| Compound | Space group | Case | Theory | V/N [Å^3/atom] |
|---|---|---|---|---|
| cubic AuNi4Sc | F-43m, No. 216 | under uniaxial strain of +2.4% in the [111] direction | PET-MAD-S 1.6 (machine-learned potential) | 13.0 |